dimerized Si(100)-(2×1) with one terminal Si-Cl bond per dimer atom, etch step (*Si)2(*SiCl)SnCl + Cl2(g) → (*Si)(*SiCl)SnCl2 + *SiCl (Cl2 breaking the Sn-Si back bond; Sn in place of the reacting Si atom), 1.18 nm² surface cell by r2SCAN+rVV10 (remark: this method missed its lab check on barriers; a higher saddle may lie on the way; a lower path may exist) => E(TS) − E(adsorbed reactants) 0.50 eV, barrier height relative to the separated reactants 0.28 eV, reverse barrier 1.93 eV, effective barrier (largest energy rise from an earlier to a later state along the pathway) 0.50 eV
clean AlN(000-1) surface with aluminum adatoms in a (2×2) arrangement, reaction SiH4(g) → SiH3* + H* (dissociative adsorption; SiH3 goes to the Al adatom and H to the N rest atom) at an adatom and the nearest rest atom (bare Al and bare N), 1.00 nm² surface cell by ωB97M-V//r2SCAN+rVV10 (remark: r2SCAN+rVV10 missed its lab check on barriers; a lower path may exist) => surface reaction barrier from the adsorbed reactant, E_act 0.33 eV, transition state energy with respect to the isolated reactants -0.35 eV, reverse barrier 2.31 eV
uncovered Ru(0001) surface, reaction Et* → CH2=CH2* + H* (ligand's decomposition on a metal; following C2H6 → Et* + H), 1.01 nm² surface cell by RPBE//r2SCAN+rVV10 => forward reaction barrier, Ea,fwd 0.41 eV, reverse barrier 0.41 eV
Si0.5Ge0.5(100) with each Si–Ge dimer capped by OH at Si and H at Ge, alternating sides along the row, etch step (*Ge)(*GeH)(*Si)Si(OH) + HF(g) → (*Ge)(*Si)SiF(OH) + *GeH2 (HF breaking the Si-Ge dimer bond), silicon atom with starting bonds of 1.66 Å to oxygen, 2.36 Å to silicon and 2.40 and 2.46 Å to germanium, losing the 2.46 Å bond, 1.22 nm² simulation cell by HSE06-D3(BJ)//r2SCAN+rVV10 (remark: r2SCAN+rVV10 missed its lab check on barriers; one random arrangement of the alloy) => E(TS) − E(adsorbed reactants) 1.71 eV, barrier height relative to the separated reactants 1.11 eV, reverse barrier 2.44 eV
amorphous SiO2 with 4.1×10¹⁴ OH/cm², reaction O-H* + Sn(NMe2)4 → O-Sn(NMe2)3* + HNMe2 (first ligand exchange), 1.45 nm² surface cell by r2SCAN+rVV10 (remark: this method missed its lab check on barriers; no saddle was found; one patch of a glass that a learned potential made; the barrier from the intact adsorbed state is unknown) => energy barrier measured from the start of the path 0.00 eV, overall activation energy, largest rise from any state to a later one, with desorption included 0.52 eV
β-Si3N4(0001) with surface densities of 6.0 NH2/nm² and 6.0 NH/nm², etch step (*N)2(*NH)SiF + H2O(g) → (*N)(*NH)SiF(OH) + *NH (H2O breaking the Si-N back bond (to *N)), 1.50 nm² surface cell by rev-vdW-DF2//r2SCAN+rVV10 (remark: r2SCAN+rVV10 missed its lab check on barriers; a lower path may exist) => forward activation barrier starting from the adsorbed reactant 2.45 eV, TS energy relative to separated reactants 2.05 eV, reverse barrier 1.65 eV
amorphous HfO2 with 6.7 OH per 100 Å² of surface, reaction O-H* + Hf(OtBu)4 → O-Hf(OtBu)3* + tBuOH (Hf(OtBu)4 = tetrakis(tert-butoxo)hafnium) at a full inhibitor layer of aniline (bound by aniline + OH* → C6H6N* + H2O; 4.2 per nm²), less one molecule per cell,, 1.19 nm² supercell by rev-vdW-DF2//r2SCAN+rVV10 (remark: not checked against measurements; a surface atom is drawn up, over an unknown barrier; an unconfirmed saddle; crowded by its periodic images; one patch of a glass that a learned potential made) => ETS − EIS, with the adsorbed state as initial state (IS) 1.54 eV
bare W(110), reaction RuO4 → RuO3* + O* (dissociative adsorption), 1.13 nm² cell by RPBE//r2SCAN+rVV10 (remark: r2SCAN+rVV10 missed its lab check on barriers; a higher saddle may lie on the way; a lower path may exist; a structure isn't fully relaxed; its electronic state is in doubt; other bonds change too; the path was followed in a higher electronic state; the saddle covers only a later part of the step) => energy barrier measured from the start of the path 3.16 eV